DFT results

| Formula | Space group | Case | experiment | Functional | Remark | Result |
|---|---|---|---|---|---|---|
| Mg₂AsN₃ | Cmc2₁, orthorhombic | - | - | a search for surface states (r2SCAN) | may differ on a face or cut of like energy | calculated extent of unoccupied surface states into the band gap 0.37 eV; calculated extension of filled surface states into the gap from the valence band edge 0.05 eV; calculated energy range of the band gap covered by surface states 0.42 eV |
| intermetallic BaCaSn | Pnma, orthorhombic | - | - | r2SCAN+rVV10 | - | volume per atom 38 Å³/atom |
| gadolinium palladium arsenide GdPd₃As₂ | C2/m, monoclinic | - | - | r2SCAN | - | calculated energy gap 0.0 eV |
| copper zirconium bromide Cu₂ZrBr₆ | C2/m, monoclinic | - | - | r2SCAN+rVV10 | - | volume per atom 28 Å³/atom |
| magnesium cadmium zinc selenide MgCdZn₂Se₄ | I4̄, tetragonal | - | - | HSE06 | - | calculated energy gap 2.4 eV |
| strontium manganese oxide Sr₅Mn₅O₁₃ | P4/m, tetragonal | - | - | r2SCAN+rVV10 | - | G 92 GPa; elastic modulus 228 GPa |
| lead yttrium oxide Pb₂Y₂O₇ | Fd3̄m, cubic | (111)-oriented surface | - | r2SCAN | may be polar | surface energy 1.0 J/m^2 |
| SiTeS | P2₁/c, monoclinic | - | - | r2SCAN+rVV10 | - | volume per atom 29 Å³/atom |
| praseodymium cobalt boride PrCo₁₂B₆ | R3̄m, rhombohedral | - | - | r2SCAN | - | crystal density 8.03 g cm⁻³; energy above the lowest-energy combination of other phases -5 meV/atom; D(E_F) 0.54 per eV per atom |
| KIO4 | I41/a | - | formation enthalpy -467.2 kJ/mol (298 K) | r2SCAN | - | ΔH_f -0.8 eV atom⁻¹ |
| MgAl₂GeN₄ | Pmn2₁, orthorhombic | - | - | the study of doping limits (r2SCAN, against HSE06's band edges) | - | p-type Fermi level limit above E_v 1.81 eV; n-type pinning energy below the CBM 1.97 eV; lower of the n-type and p-type doping limits 1.81 eV |
| intermetallic CaCu₄Ga₂ | P4₂/mnm, tetragonal | - | - | r2SCAN | - | magnetic moment per atom 0.0 μB/atom |
| La2MgO4 | Cmce | - | - | r2SCAN | - | magnetic moment per atom 0.0 μB/atom |
| Tl2SeO4 | Pnma | (102) surface | - | r2SCAN+rVV10 | - | surface energy 0.3 J/m^2 |
| huebnerite MnWO₄ | - | - | - | r2SCAN+U | - | formation energy of a surface O vacancy 5.01 eV |
| Na3BiO4 | P2/c | (010) surface | - | r2SCAN | - | surface energy 0.7 J/m^2 |